Crystal & Space group & Case & Method & Remark & Result \\
\hline
zinc blende GaAs & No. 216 & (Ga$_{As}$–B$_{Ga}$) defect complex, charge -1, spin 1/2, about Cs symmetry, nucleus: Ga with 1 B at 2.12 Å and 3 Ga at 2.43 to 2.54 Å, part of the defect and with the most spin & DFT-HSE06 & the isotropic part lacks core polarization & isotropic hyperfine parameter a(⁶⁹Ga) -31.4 MHz; ⁶⁹Ga anisotropic hyperfine parameter b (A∥ = a + 2b) 69.2 MHz \\
gaseous AlH(NH3) & - & name: amminehydridoaluminium & binary-encounter-Bethe (BEB) theory on G0W0 levels//ωB97X-D3(BJ) & not checked against measurements & total electron ionization cross section at 8 eV 0.677 Å²; total electron ionization cross section at 10 eV 1.81 Å²; total electron ionization cross section at 12 eV 2.84 Å²; total electron ionization cross section at 15 eV 4.18 Å²; total electron ionization cross section at 20 eV 5.86 Å²; total electron ionization cross section at 30 eV 7.70 Å² \\
K_Pd substitutional defect in amorphous Pd$_{80}$Si$_{20}$ & - & sample mean, one value per site & DFT-r2SCAN & a learned potential made the glass & Bader effective charge of K, positive for electron loss 0.65 e; K Bader volume 14.1 Å3; magnetic moment on K 0 μ_B; d$_{NN}$ of K 2.80 Å \\
(110) surface of tantalum carrying 3.3 F per nm² on the terrace & - & etch step *TaOF + *F → TaOF2(g) (the Ta is an adatom, and takes F from the terrace), 1.23 nm² supercell & r2SCAN+rVV10 & not checked against measurements; its electronic state is in doubt; the open-shell product is less sure & E$_{des}$(product) 4.37 eV \\
amorphous Ga-Zn oxide (Ga:Zn = 1:5) & - & metal with a share of the trapped electrons at an O vacancy holding one H (charge -1; with two electrons trapped on metals) & r2SCAN ΔSCF & not checked against measurements; a learned potential made the glass; some sites may ionize in a larger cell; some sites aren't minima in HSE06; most sites are probably less stable than at charge +1 & Zn 2p binding energy shift scatter (1σ, 31 sites where the selected atom is Zn) 0.31 eV \\
bare W(110) & - & band of the umbrella of CH3 bonded to C (one mode per cell) at the reacting site after the step EtSH → SEt* + H* (EtSH dissociates at a bond to H), 1.1 nm² cell & r2SCAN+rVV10 & such values missed their lab check in r2SCAN+rVV10; the product may have lower forms & harm. freq. 1391 cm⁻¹ \\
zinc blende CdTe & No. 216 & Pd$_{Cd}$, net magnetization 3 μB (q = +1), 2 μB (q = 0) & DFT-HSE06 & such values missed their lab check & relaxation energy in charge state +1, from the equilibrium geometry of charge state 0 0.18 eV; mean number of phonons emitted (Huang–Rhys factor) on relaxing in charge state +1 from the charge 0 geometry 22; effective vibrational quantum ħΩ at charge +1 along the generalized coordinate Q between charge states +1 and 0 7 meV; relaxation energy in charge state 0, from the equilibrium geometry of charge state +1 0.21 eV; mean number of phonons emitted (Huang–Rhys factor) on relaxing in charge state 0 from the charge +1 geometry 24; effective vibrational quantum ħΩ at charge 0 along the generalized coordinate Q between charge states +1 and 0 8 meV \\
ZnTe (F-43m) with Na replacing 1.56% of the Zn atoms (2.8×10²⁰ cm⁻³) & - & neutral dopants in a periodic supercell, lattice constants fixed at the undoped r2SCAN+rVV10 values, without SOC & DFT-r2SCAN & the same calculation in HSE06 missed its lab check & computed band-gap change ΔE$_{g}$ for jellium hole doping of the pure host to the same carrier concentration 0.005 eV; optical bandgap increase of the undoped host with as many holes in a homogeneous neutralizing background 0.203 eV; hole optical effective mass (undoped host, same hole concentration, jellium background) 0.510 m_0; unscreened plasma energy of the undoped host at the same hole concentration with a jellium background 0.867 eV \\
the reaction Zr(CH3)CpCl2* → ZrCpCl2* + CH3* on Al-terminated D023-ZrAl3(110) & - & - & harmonic transition-state theory on optB88-vdW//rev-vdW-DF2 & the same calculation in rev-vdW-DF2 missed its lab check on barriers & log10(k$_{1}$/s⁻¹), forward step, T = 200 °C 12.4; log10(k$_{1}$/s⁻¹), forward step, T = 300 °C 12.4; log10(k$_{1}$/s⁻¹), forward step, T = 400 °C 12.5; log10 k$_{b}$ (s⁻¹ per site, unit coverages) at 300 °C 7.0 \\
SiCl$_{3}$I adsorbed on the Co/Si termination of CoSi$_{2}$(110) & - & - & detailed balance with unit sticking on r2SCAN+rVV10//rev-vdW-DF2 & the same calculation in rev-vdW-DF2 missed its lab check on binding energies & log10 of the thermal desorption rate constant k$_{des}$ in s⁻¹ at 200 °C 8.8; log10 of the thermal desorption rate constant k$_{des}$ in s⁻¹ at 300 °C 10.1; log10 of the thermal desorption rate constant k$_{des}$ in s⁻¹ at 400 °C 10.9 \\
V_O with added H near the a-La$_{2}$O$_{3}$/a-SiO$_{2}$ interface & - & within non-crystalline SiO$_{2}$, 1.6 Å from interface no. 1 & DFT-HSE06 & one site in one model; the passivant doesn't stay bonded at the defect; its depth differs with its charge; this method missed its lab check & (+1/-1) charge transition level above the VBM of amorphous La$_{2}$O$_{3}$ 3.63 eV \\
fluorinated bixbyite In$_{2}$O$_{3}$(111) with 3.4 bridging F per nm² & - & recoil ejection of O from the surface, momentum imparted along the outward normal to O lying 0.63 Å below the uppermost atom and held to the surface by 3 O-In bonds, 1.78 nm² surface cell at 0 K & PBEsol on r2SCAN geometries & not checked against measurements & unrelaxed binding energy of O (cost of removal as a neutral atom, all atoms fixed) 6.35 eV \\